DFT results

## CoCu in P$\bar{6}$m2, under uniaxial strain of +0.8% in the [11$\bar{2}$0] direction
PET-OMat-S (machine-learned potential) results
strain-induced change in total energy: 0.394 meV/atom
σ$_{uniaxial}$ (tensile > 0): 1.410 GPa

## PbFCl-type BaFI, under uniaxial strain of -1.5% in the [110] direction
r²SCAN results
strain-induced change in total energy: 0.921 meV/atom
σ$_{uniaxial}$ (tensile > 0): -0.663 GPa

## Cd2Hg2STe3 in Pm, +2.4% biaxial strain in the (100) plane, other dimensions held
PBE+D3(BJ) results
strain-induced change in total energy: 9.445 meV/atom
mean in-plane stress σ$_{∥}$ (positive = tensile): 1.944 GPa

## In4N3As in Amm2, +2% biaxial strain in the (010) plane
GFN1-xTB (tight binding) results
strain-induced change in total energy: 4.429 meV/atom
mean in-plane stress σ$_{∥}$ (positive = tensile): 1.828 GPa

## Sn3Si7 in I-4m2, -0.75% uniaxial strain along [001]
GFN1-xTB (tight binding) results
strain-induced change in total energy: 0.244 meV/atom
σ$_{uniaxial}$ (tensile > 0): -0.465 GPa

## InAlAs$_{2}$ in P3m1, +3.6% [0001] uniaxial strain, lateral dimensions fixed
PET-OMAD-S (machine-learned potential) results
strain-induced change in total energy: 11.57 meV/atom
σ$_{uniaxial}$ (tensile > 0): 3.952 GPa

## Ba$_{2}$VNbO$_{6}$ in P4/mmm, under uniaxial strain of +0.75% in the [001] direction
MACE-MPA-0 (machine-learned potential) results
strain-induced change in total energy: 0.314 meV/atom
σ$_{uniaxial}$ (tensile > 0): 0.976 GPa

## NaCaAsO$_{4}$ in Pnma, biaxial ε$_{∥}$ = +3%, (001) plane
PET-OMat-S (machine-learned potential) results
strain-induced change in total energy: 8.901 meV/atom
mean in-plane stress σ$_{∥}$ (positive = tensile): 3.077 GPa